Q: What does r2SCAN meta-GGA give for F_i in a-InGaZnO4 (quench rate 270 K/ps) (charge -1, as a fluoride ion, with F bonded to Zn at 2.02 Å, Zn at 2.16 Å, In at 2.22 Å) (remark: a learned potential made the glass)?
A: The highest harmonic wavenumber of the defect's atoms, with the host held is 364 cm-1 and the Bader charge of that F is -0.79 e.